formula  space group  case  method  remark  result
L12 Ga$_{3}$Sc  -  r2SCAN structure  r2SCAN + Boltzmann transport with a constant mean free path  this method missed its lab check  295 K ordinary Hall coeff. (low field, − for electrons, + for holes) -1.69 ×10⁻¹⁰ m³/C
GeHfOs  No. 189  r2SCAN structure  r2SCAN + spin-orbit coupling + Boltzmann transport with a constant relaxation time  the same calculation in r2SCAN missed its lab check on Hall coefficients for a constant mean free path; a component's sign depends on the scattering that is assumed; so anisotropic that a polycrystal's value can lie far from the mean  normal Hall coefficient at 295 K (low field along a, negative for n-type conduction) -0.071 ×10⁻¹⁰ m³/C; R$_{H}$ (ordinary, B → 0, B ∥ c, T = 295 K, negative if electron-like) -19.0 ×10⁻¹⁰ m³/C; directionally averaged low-field Hall coefficient R$_{0}$ at T = 295 K -6.38 ×10⁻¹⁰ m³/C
P$_{2}$Rh$_{2}$Sr  No. 139  r2SCAN structure  r2SCAN + spin-orbit coupling + Boltzmann transport with a constant relaxation time  the same calculation in r2SCAN missed its lab check on Hall coefficients for a constant mean free path; the mean Hall coefficient's sign depends on the scattering that is assumed  normal Hall coefficient at 295 K (low field along a, negative for n-type conduction) 0.692 ×10⁻¹⁰ m³/C; R$_{H}$ (ordinary, B → 0, B ∥ c, T = 295 K, negative if electron-like) 0.092 ×10⁻¹⁰ m³/C; directionally averaged low-field Hall coefficient R$_{0}$ at T = 295 K 0.492 ×10⁻¹⁰ m³/C
As$_{6}$Ge$_{6}$Na  No. 12  r2SCAN structure, axes b < c < a  r2SCAN + spin-orbit coupling + Boltzmann transport with a constant relaxation time  the same calculation in r2SCAN missed its lab check on Hall coefficients for a constant mean free path; a component's sign depends on the scattering that is assumed; so anisotropic that a polycrystal's value can lie far from the mean  directionally averaged low-field Hall coefficient R$_{0}$ at T = 295 K -8.51 ×10⁻¹⁰ m³/C
B$_{2}$CLu  No. 55  r2SCAN structure, axes c < a < b  LAK + Boltzmann transport with a constant relaxation time  the same calculation in r2SCAN missed its lab check on Hall coefficients for a constant mean free path; so anisotropic that a polycrystal's value can lie far from the mean  normal Hall coefficient at 295 K (low field along a, negative for n-type conduction) -0.836 ×10⁻¹⁰ m³/C; initial slope dρ_H/dB of the ordinary Hall resistivity for B ∥ b at 295 K (negative if electron-like) 2.07 ×10⁻¹⁰ m³/C; R$_{H}$ (ordinary, B → 0, B ∥ c, T = 295 K, negative if electron-like) 3.20 ×10⁻¹⁰ m³/C; directionally averaged low-field Hall coefficient R$_{0}$ at T = 295 K 1.48 ×10⁻¹⁰ m³/C
InPtSr  No. 62  r2SCAN structure, axes b < a < c  r2SCAN + Boltzmann transport with a constant relaxation time  this method missed its lab check on Hall coefficients for a constant mean free path; so anisotropic that a polycrystal's value can lie far from the mean  normal Hall coefficient at 295 K (low field along a, negative for n-type conduction) 5.83 ×10⁻¹⁰ m³/C; initial slope dρ_H/dB of the ordinary Hall resistivity for B ∥ b at 295 K (negative if electron-like) -0.870 ×10⁻¹⁰ m³/C; R$_{H}$ (ordinary, B → 0, B ∥ c, T = 295 K, negative if electron-like) 2.75 ×10⁻¹⁰ m³/C; directionally averaged low-field Hall coefficient R$_{0}$ at T = 295 K 2.57 ×10⁻¹⁰ m³/C
Bi$_{5}$Cu$_{4}$S$_{10}$  No. 12  r2SCAN structure, axes b < c < a  HSE06 + Boltzmann transport with a constant relaxation time  the same calculation in r2SCAN missed its lab check on Hall coefficients for a constant mean free path; a component's sign depends on the scattering that is assumed; so anisotropic that a polycrystal's value can lie far from the mean  directionally averaged low-field Hall coefficient R$_{0}$ at T = 295 K 4.01 ×10⁻¹⁰ m³/C
Ga$_{6}$LaPd  No. 123  r2SCAN structure  r2SCAN + spin-orbit coupling + Boltzmann transport with a constant relaxation time  the same calculation in r2SCAN missed its lab check on Hall coefficients for a constant mean free path; so anisotropic that a polycrystal's value can lie far from the mean  normal Hall coefficient at 295 K (low field along a, negative for n-type conduction) 4.53 ×10⁻¹⁰ m³/C; R$_{H}$ (ordinary, B → 0, B ∥ c, T = 295 K, negative if electron-like) 1.97 ×10⁻¹⁰ m³/C; directionally averaged low-field Hall coefficient R$_{0}$ at T = 295 K 3.68 ×10⁻¹⁰ m³/C
BaPd$_{5}$  No. 191  r2SCAN structure  LAK + Boltzmann transport with a constant mean free path  the same calculation in r2SCAN missed its lab check; a component's sign depends on the scattering that is assumed  normal Hall coefficient at 295 K (low field along a, negative for n-type conduction) 0.573 ×10⁻¹⁰ m³/C; R$_{H}$ (ordinary, B → 0, B ∥ c, T = 295 K, negative if electron-like) 3.28 ×10⁻¹⁰ m³/C; directionally averaged low-field Hall coefficient R$_{0}$ at T = 295 K 1.48 ×10⁻¹⁰ m³/C
P$_{2}$Zr  No. 62  r2SCAN structure, axes b < a < c  LAK + Boltzmann transport with a constant relaxation time  the same calculation in r2SCAN missed its lab check on Hall coefficients for a constant mean free path; the mean Hall coefficient's sign depends on the scattering that is assumed; so anisotropic that a polycrystal's value can lie far from the mean  normal Hall coefficient at 295 K (low field along a, negative for n-type conduction) 27.7 ×10⁻¹⁰ m³/C; initial slope dρ_H/dB of the ordinary Hall resistivity for B ∥ b at 295 K (negative if electron-like) -20.0 ×10⁻¹⁰ m³/C; R$_{H}$ (ordinary, B → 0, B ∥ c, T = 295 K, negative if electron-like) 8.41 ×10⁻¹⁰ m³/C; directionally averaged low-field Hall coefficient R$_{0}$ at T = 295 K 5.38 ×10⁻¹⁰ m³/C
Au$_{2}$P$_{2}$Pb  No. 63  r2SCAN structure, axes a < c < b  r2SCAN + Boltzmann transport with a constant mean free path  this method missed its lab check; the bands' parts of the mean Hall coefficient nearly cancel, so unequal scattering could change even its sign  normal Hall coefficient at 295 K (low field along a, negative for n-type conduction) 2.29 ×10⁻¹⁰ m³/C; initial slope dρ_H/dB of the ordinary Hall resistivity for B ∥ b at 295 K (negative if electron-like) -0.387 ×10⁻¹⁰ m³/C; R$_{H}$ (ordinary, B → 0, B ∥ c, T = 295 K, negative if electron-like) 1.38 ×10⁻¹⁰ m³/C; directionally averaged low-field Hall coefficient R$_{0}$ at T = 295 K 1.09 ×10⁻¹⁰ m³/C
Hf2CuSi4  Cmcm  r2SCAN structure, axes c < a < b  r2SCAN + Boltzmann transport with a constant mean free path  this method missed its lab check; a component's sign depends on the scattering that is assumed; so anisotropic that a polycrystal's value can lie far from the mean  normal Hall coefficient at 295 K (low field along a, negative for n-type conduction) 9.82 ×10⁻¹⁰ m³/C; initial slope dρ_H/dB of the ordinary Hall resistivity for B ∥ b at 295 K (negative if electron-like) 0.176 ×10⁻¹⁰ m³/C; R$_{H}$ (ordinary, B → 0, B ∥ c, T = 295 K, negative if electron-like) 7.67 ×10⁻¹⁰ m³/C; directionally averaged low-field Hall coefficient R$_{0}$ at T = 295 K 5.89 ×10⁻¹⁰ m³/C
CaGaGe  P63/mmc  r2SCAN structure  r2SCAN + spin-orbit coupling + Boltzmann transport with a constant mean free path  the same calculation in r2SCAN missed its lab check; the mean Hall coefficient's sign depends on the scattering that is assumed; so anisotropic that a polycrystal's value can lie far from the mean  normal Hall coefficient at 295 K (low field along a, negative for n-type conduction) -14.1 ×10⁻¹⁰ m³/C; R$_{H}$ (ordinary, B → 0, B ∥ c, T = 295 K, negative if electron-like) 18.8 ×10⁻¹⁰ m³/C; directionally averaged low-field Hall coefficient R$_{0}$ at T = 295 K -3.14 ×10⁻¹⁰ m³/C
Al$_{2}$Fe$_{3}$Si$_{4}$  No. 63  r2SCAN structure, axes a < c < b  LAK + Boltzmann transport with a constant mean free path  the same calculation in r2SCAN missed its lab check; so anisotropic that a polycrystal's value can lie far from the mean; numerically unsure, as it hardly conducts in one direction  normal Hall coefficient at 295 K (low field along a, negative for n-type conduction) 76.5 ×10⁻¹⁰ m³/C; initial slope dρ_H/dB of the ordinary Hall resistivity for B ∥ b at 295 K (negative if electron-like) 4.18 ×10⁻¹⁰ m³/C; R$_{H}$ (ordinary, B → 0, B ∥ c, T = 295 K, negative if electron-like) 6.44 ×10⁻¹⁰ m³/C; directionally averaged low-field Hall coefficient R$_{0}$ at T = 295 K 29.1 ×10⁻¹⁰ m³/C
BaRh3Pb6  Cmcm  r2SCAN structure, axes c < a < b  r2SCAN + Boltzmann transport with a constant relaxation time  this method missed its lab check on Hall coefficients for a constant mean free path; the mean Hall coefficient's sign depends on the scattering that is assumed; so anisotropic that a polycrystal's value can lie far from the mean  normal Hall coefficient at 295 K (low field along a, negative for n-type conduction) 3.11 ×10⁻¹⁰ m³/C; initial slope dρ_H/dB of the ordinary Hall resistivity for B ∥ b at 295 K (negative if electron-like) 4.42 ×10⁻¹⁰ m³/C; R$_{H}$ (ordinary, B → 0, B ∥ c, T = 295 K, negative if electron-like) 4.22 ×10⁻¹⁰ m³/C; directionally averaged low-field Hall coefficient R$_{0}$ at T = 295 K 3.92 ×10⁻¹⁰ m³/C
Cu$_{6}$P$_{5}$Sr$_{2}$  No. 139  r2SCAN structure  HSE06 + Boltzmann transport with a constant mean free path  the same calculation in r2SCAN missed its lab check  normal Hall coefficient at 295 K (low field along a, negative for n-type conduction) 20.7 ×10⁻¹⁰ m³/C; R$_{H}$ (ordinary, B → 0, B ∥ c, T = 295 K, negative if electron-like) 9.67 ×10⁻¹⁰ m³/C; directionally averaged low-field Hall coefficient R$_{0}$ at T = 295 K 17.0 ×10⁻¹⁰ m³/C
AlB2-type TiB2  P6/mmm  r2SCAN structure  HSE06 + Boltzmann transport with a constant mean free path  the same calculation in r2SCAN missed its lab check  normal Hall coefficient at 295 K (low field along a, negative for n-type conduction) -20.6 ×10⁻¹⁰ m³/C; R$_{H}$ (ordinary, B → 0, B ∥ c, T = 295 K, negative if electron-like) -13.8 ×10⁻¹⁰ m³/C; directionally averaged low-field Hall coefficient R$_{0}$ at T = 295 K -18.3 ×10⁻¹⁰ m³/C
CdHf$_{2}$  No. 139  r2SCAN structure  PBEsol + Boltzmann transport with a constant mean free path  the same calculation in r2SCAN missed its lab check; a component's sign depends on the scattering that is assumed  normal Hall coefficient at 295 K (low field along a, negative for n-type conduction) 8.15 ×10⁻¹⁰ m³/C; R$_{H}$ (ordinary, B → 0, B ∥ c, T = 295 K, negative if electron-like) -2.61 ×10⁻¹⁰ m³/C; directionally averaged low-field Hall coefficient R$_{0}$ at T = 295 K 4.56 ×10⁻¹⁰ m³/C
ordered Mg$_{0.5}$Cd$_{0.5}$Ag  No. 225  r2SCAN structure  r2SCAN + Boltzmann transport with a constant relaxation time  this method missed its lab check on Hall coefficients for a constant mean free path  295 K ordinary Hall coeff. (low field, − for electrons, + for holes) 0.196 ×10⁻¹⁰ m³/C
LaNiIn4  Cmcm  r2SCAN structure, axes a < c < b  PBEsol + Boltzmann transport with a constant relaxation time  the same calculation in r2SCAN missed its lab check on Hall coefficients for a constant mean free path; a component's sign depends on the scattering that is assumed  normal Hall coefficient at 295 K (low field along a, negative for n-type conduction) 1.34 ×10⁻¹⁰ m³/C; initial slope dρ_H/dB of the ordinary Hall resistivity for B ∥ b at 295 K (negative if electron-like) 2.28 ×10⁻¹⁰ m³/C; R$_{H}$ (ordinary, B → 0, B ∥ c, T = 295 K, negative if electron-like) 1.95 ×10⁻¹⁰ m³/C; directionally averaged low-field Hall coefficient R$_{0}$ at T = 295 K 1.86 ×10⁻¹⁰ m³/C
Co$_{6}$Ge$_{6}$Li  No. 191  r2SCAN structure  r2SCAN + spin-orbit coupling + Boltzmann transport with a constant relaxation time  the same calculation in r2SCAN missed its lab check on Hall coefficients for a constant mean free path; the mean Hall coefficient's sign depends on the scattering that is assumed; so anisotropic that a polycrystal's value can lie far from the mean  normal Hall coefficient at 295 K (low field along a, negative for n-type conduction) -1.06 ×10⁻¹⁰ m³/C; R$_{H}$ (ordinary, B → 0, B ∥ c, T = 295 K, negative if electron-like) -10.9 ×10⁻¹⁰ m³/C; directionally averaged low-field Hall coefficient R$_{0}$ at T = 295 K -4.32 ×10⁻¹⁰ m³/C
CuNiSb$_{2}$  No. 164  r2SCAN structure  r2SCAN + spin-orbit coupling + Boltzmann transport with a constant mean free path  the same calculation in r2SCAN missed its lab check; the mean Hall coefficient's sign depends on the scattering that is assumed  normal Hall coefficient at 295 K (low field along a, negative for n-type conduction) 1.17 ×10⁻¹⁰ m³/C; R$_{H}$ (ordinary, B → 0, B ∥ c, T = 295 K, negative if electron-like) 1.06 ×10⁻¹⁰ m³/C; directionally averaged low-field Hall coefficient R$_{0}$ at T = 295 K 1.13 ×10⁻¹⁰ m³/C
AlLaSi$_{2}$  No. 164  r2SCAN structure  PBEsol + Boltzmann transport with a constant relaxation time  the same calculation in r2SCAN missed its lab check on Hall coefficients for a constant mean free path; so anisotropic that a polycrystal's value can lie far from the mean  normal Hall coefficient at 295 K (low field along a, negative for n-type conduction) -2.43 ×10⁻¹⁰ m³/C; R$_{H}$ (ordinary, B → 0, B ∥ c, T = 295 K, negative if electron-like) -6.19 ×10⁻¹⁰ m³/C; directionally averaged low-field Hall coefficient R$_{0}$ at T = 295 K -3.68 ×10⁻¹⁰ m³/C
Cd$_{3}$Y  No. 63  r2SCAN structure, axes c < a < b  PBEsol + Boltzmann transport with a constant mean free path  the same calculation in r2SCAN missed its lab check; the mean Hall coefficient's sign depends on the scattering that is assumed  normal Hall coefficient at 295 K (low field along a, negative for n-type conduction) -0.862 ×10⁻¹⁰ m³/C; initial slope dρ_H/dB of the ordinary Hall resistivity for B ∥ b at 295 K (negative if electron-like) -0.179 ×10⁻¹⁰ m³/C; R$_{H}$ (ordinary, B → 0, B ∥ c, T = 295 K, negative if electron-like) 3.55 ×10⁻¹⁰ m³/C; directionally averaged low-field Hall coefficient R$_{0}$ at T = 295 K 0.837 ×10⁻¹⁰ m³/C